DFT results

- Ag2SnTe3 in Cmc21: HSE06 calculated electronic band gap 0.67 eV; vs lab value: Ag2SnTe3 (phase not stated): band gap = 0.08 eV (electrical)
- TaRuRhNi in Pmmm, Pt atom occupying a Ru lattice site, 1 in 8: r2SCAN energy of substitution -0.92 eV
- Zn₄STe₃ in Amm2: revM11 calculated largest energy gap near the Fermi level 5.950 eV, calculated HOMO-LUMO gap 5.950 eV
- Ba₂SrReO₆ in I4/m: r2SCAN electronic density of states near the Fermi level (within about 0.4 eV) 0.333 states/eV per atom, spin polarization near E_F 85.56 %, maximum spin magnetic moment on a single atom 0.542 μB
- Zn₅S₂SeTe₂ in R3m: PET-OMAD-S+D3(BJ) (machine-learned potential) (remark: without LO-TO splitting) ω_max(Γ) 339 1/cm
- Sn₅Ge₉Si₂ in Cm, neutral vacant Sn site (site 2 of 5), 48-atom cell: GAM electronic density of states near the Fermi level (within about 0.4 eV) 0.165 states/eV per atom
- Pd₇Te in Fm-3m, neutral vacant Pd site (next to 12 Pd), 32-atom cell: PBEsol electronic density of states near the Fermi level (within about 0.4 eV) 1.208 states/eV per atom
- ZrPd2O6 in P-31m: PBEsol E_f -1.40 eV/atom
- TaNb₂Co₉, thin film exposing the (0001) face, about 12 Å thick (on the ordered crystal's own axes), with Pt for the outermost Co: optB86b-vdW electronic density of states near the Fermi level (within about 0.2 eV) 0.848 states/eV per atom, spin polarization near E_F 1.00 %, maximum spin magnetic moment on a single atom 0.368 μB
- MnRh3Ga2 in P-3m1: SevenNet-0 (machine-learned potential) E_f -0.60 eV/atom
- HfRuPtSi₂ in I-4m2, neutral antisite Ru on the Pt sublattice, 45-atom cell: r2SCAN electronic density of states near the Fermi level (within about 0.4 eV) 0.355 states/eV per atom
- (11-20)-oriented CdBiSb surface in P3m1, 10.6 Å film: HSE06 calculated electronic band gap 0.00 eV
- Ga₂Al₆As₅Sb₃ in Cm, neutral antisite Sb on the As sublattice (site 3 of 5), 48-atom cell: r²SCANh calculated largest energy gap near the Fermi level 0.939 eV, calculated HOMO-LUMO gap 0.939 eV
- La₂Zn₄Al₃Si in C222, Au atom occupying a Zn lattice site (site 2 of 3), 1 in 12: MACE-MPA-0 (machine-learned potential) energy of substitution -0.80 eV
- YNiZn₄ in P-6m2, Li atom occupying a Zn lattice site (6-fold site), 1 in 24: PET-OMAD-S (machine-learned potential) energy of substitution 0.24 eV
- CaZn in R-3m, (11-20) surface, 8.7 Å film: HSE06 electronic density of states near the Fermi level (within about 0.2 eV) 0.723 states/eV per atom